With rev-vdW-DF2, we obtain for F adsorbed on Ir(100) (F at its most stable site, 1.7 atoms/nm²) (remark: the real surface reconstructs, unlike this one) a smallest of the three fluorine vibration frequencies in the rigid-lattice approximation of 134 cm⁻¹, a F vibrational frequency (second highest of three modes, frozen lattice) of 229 cm⁻¹ and a ν_max(F) (highest of 3 modes, fixed host) of 369 cm⁻¹.

Calculations on atomic F on the Si-terminated tetragonal WSi2(112) surface (F adlayer at 9.7 at./nm² (8 at./cell), energetically preferred site of the most weakly held atom, rest of the layer still on the surface) with rev-vdW-DF2 (remark: metastable, as a structure with another adatom moved lies lower) yield a smallest of the three fluorine vibration frequencies in the rigid-lattice approximation of 122 cm⁻¹, a F vibrational frequency (second highest of three modes, frozen lattice) of 202 cm⁻¹ and a ν_max(F) (highest of 3 modes, fixed host) of 623 cm⁻¹.